DFT results

rhombohedral sodium bismuth titanate [R3, no. 146], +0.8% uniaxial strain along [0001] by PET-MAD-S 1.6 (machine-learned potential) -> mean atomic volume 11.8 Å3/atom
tetragonal Ge$_{3}$S$_{2}$Se [I4/mmm, no. 139] by PET-MAD-S 1.6 (machine-learned potential) -> mean atomic volume 20.8 Å3/atom